Simulation summary

LAK + Landauer transport gives the Σ3 (771)/(113)[1-10] asymmetric tilt grain boundary in fcc Ir (remark: the same calculation in r2SCAN missed its lab check) an area-specific resistance of 0.327 fΩ m², an average electron reflection coefficient, incident from the (771) grain of 39.0 %, an average electron reflection coefficient, incident from the (113) grain of 39.8 % and a Landauer conductance per unit area of 1.204 ×10¹⁵ S/m².
PBEsol ΔSCF on r²SCAN+rVV10 geometries gives a surface Ru atom (bonded to H, 6 Al and 4 Ru, and to Cl of the adsorbate; 0.1 Å above the adsorbate-free surface's top heavy atom) beside reacted HCl (split into Cl (on Al and Ru) and H (on Ru)) on bare (110) face of RuAl (coverage 1.00 per nm²) (remark: its lab check passed, but had no case like this; other products may be lower) an E_B(Ru 3d5/2) − E_B(substrate Ru 3d5/2) of 0.12 eV.
ωB97M-V//ωB97X-D3(BJ) predicts that the gas-phase dissociation MoCl(PMe3)2⁺ → MoCl(PMe3) + PMe3⁺ (remark: not checked against measurements) has a dissociation energy (T = 0 K) of 3.57 eV.
LAK on r²SCAN geometries gives an O atom (neighbours Ga at 1.85 Å (which has 4 O), In at 2.18 Å (6 O), In at 2.26 Å (6 O), In at 2.64 Å (4 O); 2.97 Å from the defect) at an O vacancy (charge +1; the missing O was bonded to 2 In and 1 Ga; nearest metals In at 1.9 Å, In at 2.0 Å, Ga at 2.6 Å, Ga at 2.7 Å and In at 3.5 Å) in InGaZnO4 (amorphous) (remark: not checked against measurements; a learned potential made the glass) an isotropic ¹⁷O hyperfine constant a_iso of -39.4 MHz, a ¹⁷O hyperfine principal value (smallest in magnitude) of -32.1 MHz, an oxygen-17 principal hyperfine parameter A of intermediate magnitude of -32.4 MHz and a principal value of A(¹⁷O) with the largest magnitude of -53.6 MHz.
r2SCAN predicts that vacancy-mediated cobalt diffusion in Ru in P6_3/mmc (on Ru's site, paired with a vacancy of Ru) has a Bader atomic charge of cobalt in the transition-state configuration of 0.17 e, a Co magnetic moment at the saddle point of 1.65 μB, a transition-state relaxation volume of -4.1 Å^3 and a shortest Co-Ru interatomic distance at the saddle point of 2.38 Å.
detailed balance with unit sticking on RPBE//rev-vdW-DF2 predicts that SiH3OH adsorbed on Ru/Si-terminated CsCl-type RuSi(110) (remark: the same calculation in rev-vdW-DF2 missed its lab check on binding energies) has a log10 of the desorption rate constant in s⁻¹ at 200 °C of 6.2, a log10 of the desorption rate constant in s⁻¹ at 300 °C of 8.1 and a log10 of the desorption rate constant in s⁻¹ at 400 °C of 9.3.
r2SCAN gives an In atom (bonded to 6 O; 3.92 Å from the defect) at an O vacancy (charge 0; the missing O was bonded to 1 In and 3 Zn; nearest metals In at 1.5 Å, Zn at 1.5 Å, Zn at 2.4 Å, Zn at 2.9 Å and In at 3.5 Å) in amorphous indium gallium zinc oxide with an atomic ratio of In:Ga:Zn = 5:1:6 (remark: not checked against measurements; a learned potential made the glass; it may ionize in a larger cell; with the core hole its sign may differ) an initial-state contribution to the In 1s binding energy shift from the average over In atoms in the defect-free film of -0.51 eV and a change in the atom's initial-state In 1s binding energy on introducing the defect of -0.03 eV.
RPBE//r²SCAN+rVV10 predicts that the etch step *Mo + *I → MoI(g) (the Mo is an adatom, and takes I from the terrace) on Mo(110) with a terrace I coverage of 0.9 nm⁻² (1.12 nm² cell) (remark: not checked against measurements) has an activation energy E_a of 0.25 eV and a reverse activation energy from the adsorbed products of 0.08 eV.
optB88-vdW//rev-vdW-DF2 predicts that CH3CH2CH2 adsorbed on HfN(100) exposing both Hf and N atoms (remark: the same calculation in rev-vdW-DF2 missed its lab check; the program warned about an electronic state) has a formation energy referenced to gas-phase CH4 and H2 of 1.03 eV.
HSE06 gives N on C's site with added H near the interface of SiO2 on 4H-SiC(11-20) (2.4 Å into the 4H-SiC from interface 1) (remark: one site in one model; shallow levels aren't counted; the passivant doesn't stay bonded at the defect; its depth differs with its charge) an equilibrium defect charge at E_F − E_V = 0, referenced to the 4H-SiC valence band of 2 e and a stable charge state at the CBM of 4H-SiC of 0.00 e.
r²SCAN+rVV10 gives Ba-substituted perovskite SrTiO3 (1 Ba on Sr sites per 4 formula units) ((001) film at +2% biaxial strain, space group Pmm2) (remark: not checked against measurements; functionals give different space groups; for one orientation of the dopants) a mean bond distance around Ba of 2.819 Å, a minimum first-shell bond length R_min of Ba of 2.748 Å, an effective CN of Ba atoms of 11.9, a maximum atomic displacement of Ba relative to its ideal position of 0.10 Å, a mean bond distance around Sr of 2.775 Å and a minimum first-shell bond length R_min of Sr of 2.645 Å.
HSE06 gives LaOs2B2 in Fddd (r2SCAN structure, axes a < b < c) a ρ₀λ product along a (constant mean free path approximation) of 57.9 ×10⁻¹⁶ Ω m², a ρ₀λ product along b (constant mean free path approximation) of 20.3 ×10⁻¹⁶ Ω m², a ρλ along the c axis at constant λ of 25.1 ×10⁻¹⁶ Ω m² and a resistivity × mean free path (constant MFP, based on direction-averaged conductivity) of 28.2 ×10⁻¹⁶ Ω m².
r²SCAN+rVV10 gives GaN with 33.3% cation-site Y doping in the layered-hexagonal (h-BN-type) phase, layers held planar (stress-free, one quasi-random Ga32Y16N48 cell) an average volume per cation of 26.02 Å^3 and an axial ratio of 1.358.
PBE0-D3(BJ) predicts that the gas-phase reaction Ge(OAc)2 → Ge(OAc) + OAc (remark: not checked against measurements) has a bond-breaking enthalpy at 298 K of 384.4 kJ/mol and a reaction entropy at 298 K and 1 bar of 188 J/(mol K).
B2GP-PLYP-D3(BJ)//ωB97X-D3(BJ) gives the gas-phase dissociation SiH2Ph → SiH2 + Ph (remark: not checked against measurements) a BDE(0 K) of 3.34 eV.
HSE06-D3(BJ)//r²SCAN+rVV10 gives the reaction Zn(CO)* + CO(g) → Zn(CO)2* at a top Zn atom (originally bonded to 5 F) on ZnF2(110) (1.65 nm² cell) (remark: not checked against measurements; a state may be metastable) a ligand uptake energy (negative = exothermic) of 0.94 eV.
B2GP-PLYP-D3(BJ)//ωB97X-D3(BJ) gives the gas-phase ion-pair formation e⁻ + Hf(MeCp)(NMe2)3 → Hf(MeCp)(NMe2)2⁺ + NMe2⁻ + e⁻ (remark: not checked against measurements) a thermodynamic energy threshold E_thr at 0 K of 8.63 eV.
r2SCAN predicts that polar orthorhombic (Pca21) Hf0.5Zr0.5O2 with Ce on 18.8% of the cation sites (stress-free, one quasi-random Hf13Zr13Ce6O64 cell, uniform polarization reversal through the tetragonal structure) (remark: not checked against measurements) has an energy barrier for polarization reversal of 25.8 meV per formula unit, a reaction energy of polarization switching, E_final − E_initial, without dopant rearrangement of 2.1 meV per formula unit and a P_s = ΔP/2 along the c axis of 42.8 μC cm⁻².
TASK on r²SCAN geometries gives phosphorus-doped SiGe (F-43m) with a dopant concentration of 3.7×10²⁰ atoms/cm³ (1.56% of the germanium replaced) (ordered alloy, periodic array of neutral dopants, at the undoped r2SCAN lattice, no spin-orbit coupling) (remark: not checked against measurements) an ε_F − ε_c of 0.140 eV.
HSE06 on r²SCAN geometries gives a Ga atom (bonded to 4 O; 3.84 Å from the defect) at interstitial H (charge -1; as H on metal; nearest metals Ga at 1.7 Å, Ga at 1.8 Å, Ga at 3.2 Å, Ga at 3.3 Å and Ga at 3.6 Å) in amorphous Ga-Zn oxide (Ga:Zn = 2:1) (remark: such values missed their lab check; a learned potential made the glass; usually not the lowest form at this charge; includes a lasting rearrangement of the glass) a gallium-71 quadrupolar coupling C_Q of -28.1 MHz.
ωB97X-D3(BJ) predicts that gaseous WF5(NHMe) (name: pentafluoro(methylamido)tungsten) has a smallest tungsten–fluorine internuclear separation (central atom to ligand) of 1.842 Å, a maximum centre-to-ligand W–F distance of 1.873 Å, an interatomic distance d(W-N) of 1.922 Å, a min ∠F-W-F of 84 deg, a widest angle at tungsten between two W–F bonds of 170 deg and a minimum F-W-N angle of 84 deg.
transition-state theory on HSE06-D3(BJ)//r²SCAN+rVV10 predicts that the reaction O-H* + Hf(NMe2)4 → O-Hf(NMe2)3* + HNMe2 (Hf(NMe2)4 = tetrakis(dimethylamido)hafnium) at a full inhibitor layer of (dimethylamino)trimethylsilane (bound by SiMe3(NMe2) + H* → SiC3H9* + C2H7N; 2.7 per nm²), less one molecule per cell, on amorphous MoO3 with 4.1 OH per nm² (a model of molybdenum's native oxide) (1.46 nm² cell, gas at 10 Pa) (remark: not checked against measurements; from a constrained structure, not a true saddle; its electronic state is in doubt; one patch of a glass that a learned potential made; the true top may be higher; with estimated vibrations) has a log10(r_net / s⁻¹) per site at 150 °C, competing reactions neglected of 3.5, a log10(r_net / s⁻¹) per site at 250 °C, competing reactions neglected of 2.2 and a log10(r_net / s⁻¹) per site at 350 °C, competing reactions neglected of 1.3.
rev-vdW-DF2//r²SCAN+rVV10 predicts that the reaction Hf(NEtMe)4 → Hf(NEtMe)3* + NEtMe* (Hf(NEtMe)4 = tetrakis(ethylmethylamido)hafnium) at a full inhibitor layer of ethanol (bound by EtOH → C2H5O* + ½ H2; 4.7 per nm²) on clean Cu(111) surface (1.48 nm² cell) (remark: not checked against measurements; from a constrained structure, not a true saddle; the inhibitors move aside, over an unknown barrier) has a ΔE_TS (vs. separated reactants) of 0.54 eV, a barrier height measured from the adsorbed state of 1.17 eV and a change in transition-state energy due to the inhibitor (inhibited − uninhibited, most favorable site on each) of 1.40 eV.
r2SCAN gives klockmannite CuSe (r2SCAN structure) a specific Sharvin conductance, (0001) plane of 0.137 ×10¹⁵ S/m², a specific Sharvin conductance, (10-10) plane of 0.371 ×10¹⁵ S/m², a specific Sharvin conductance, (11-20) plane of 0.376 ×10¹⁵ S/m² and a specific Sharvin conductance, (10-11) plane of 0.365 ×10¹⁵ S/m².
LDA gives polar orthorhombic (Pca21) HfO2 with Sr on 3.12% of the cation sites and compensating vacancies on 1.56% of the O sites ((001) film at 0% biaxial strain, one quasi-random Hf31SrO63 cell, single domain, axis 1 the long one and 3 along the polarization as counted from fluorite) (remark: not checked against measurements) an effective d33 of a film clamped by its substrate, along the film normal of -3.82 pm/V.
r²SCAN+rVV10 with PBEsol's Born charges and ε∞ gives rutile TiO2 with 3 substitutional Ga_Ti and 1 interstitial Ga in 12 formula units (lowest arrangement found, stress-free, space group P1, the ideal rutile cell's axes a ≤ b, single domain at 0 K and fixed strain) (remark: this method missed its lab check; the rutile cell can't hold a distortion that may lower it; undoped rutile TiO2 comes out much too soft) a relative permittivity ε_r in the c direction from the D–E chord between ±1 MV/cm of 78.7, a P_ind (1 MV/cm, c axis, stiffer polarity) of 6.74 μC cm⁻², an energy-storage density W at E = 1 MV/cm (E ∥ c, stiffer polarity) of 3.28 J/cm³, a P(1 MV/cm) − P(0) along c in the softer sense of 7.01 μC cm⁻² and a c-axis energy storage density (ESD) at 1 MV/cm for the softer polarity of 3.48 J/cm³.
ωB97M-V//ωB97X-D3(BJ) predicts that gaseous SiF3(NCO) (name: trifluoro(isocyanato)silane) has a N 2p AO contribution to the ionized MO (vertical ionization) of 57 %, an O 2p AO contribution to the ionized MO (vertical ionization) of 35 %, a F 2p AO contribution to the ionized MO (vertical ionization) of 5 % and an rms radius of the orbital vacated by ionization without geometry relaxation of 1.6 Å.
r2SCAN gives As_Si–S_O in alpha-quartz SiO2 (charge -1) a Bader partial charge q on one oxygen atom lying 3.5 Å from the defect center of -1.62 e, a Bader partial charge q on one oxygen atom lying 3.6 Å from the defect center of -1.62 e, a Bader partial charge q on one silicon atom lying 3.7 Å from the defect center of 3.21 e, a mean QTAIM charge q(O) of 2 atoms 3.9 Å from the centre of the defect of -1.62 e, a Bader partial charge q on one silicon atom lying 4.0 Å from the defect center of 3.23 e and a mean QTAIM charge q(O) of 2 atoms 4.2 Å from the centre of the defect of -1.62 e.
r²SCAN + spin-orbit coupling + Boltzmann transport with a constant mean free path predicts that pyrite-type RhTe2 (r2SCAN structure) (remark: the same calculation in r2SCAN missed its lab check) has an apparent carrier concentration from the magnitude of the mean Hall coefficient at 295 K of 2.85 ×10²² cm⁻³ and a Hall mobility at 295 K divided by the mean free path in nm of 1.42 cm² V⁻¹ s⁻¹.
HISS gives Sb on Si's site next to a vacancy of Si in diamond cubic Si in Fd-3m (net spin 0 μB at charge +1 and 1 μB at charge 0) (remark: the spin is unsure; other motions may carry the capture; such barriers missed their lab check, and real ones can be far lower) a Marcus barrier for conduction-band electron capture by the +1 charge state of 1.42 eV.
rev-vdW-DF2 predicts that solid Ti(C14H18Si2)(NEt2)2 (C14H18Si2 has SMILES C[Si]1(C)c2ccc[c-]2[Si](C)(C)c2ccc[c-]21) (molecular crystal, space group P21/c, 4 formula units per primitive cell, hypothetical packing copied from the Zr analogue) has a dens. of 1.282 g/cc and a lattice parameter along the unique axis of 9.047 Å.
r²SCAN ΔSCF gives the point defect La_Hf in HfSiO4 in I4_1/amd (charge -1, atom: Si with 4 O at 1.61 to 1.63 Å, 3.1 Å from the defect) (remark: such values missed their lab check; the frozen core may make Si's shifts 10 to 20% too large) a Si 2p core-level shift relative to the perfect crystal of -0.49 eV, an initial-state Si 2p binding-energy shift with respect to the pristine crystal of -0.49 eV and a final-state relaxation contribution to the Si 2p BE shift from the perfect-lattice value of 0.00 eV.